DFT results

Calculations on MgGeIn2O5 (P3m1) with DFT (r2SCAN) yield a calculated smallest direct gap of 1.634 eV.